Within r²SCAN+U, Pt<sub>4</sub>V<sub>2</sub>O<sub>9</sub> (space group C2/c) is found to have a magnetic moment of 0.00 μ_B/atom. Within Boltzmann equation in r²SCAN, Pr<sub>4</sub>Mg<sub>5</sub>Ge<sub>6</sub> (space group Cmc2<sub>1</sub>) is found to have a relative coherence contribution to the lattice thermal conductivity at 300 K (BTE, r2SCAN) of 5.63 % and an average frequency-normalised phonon broadening at 300 K at the r2SCAN level of 1.2 %.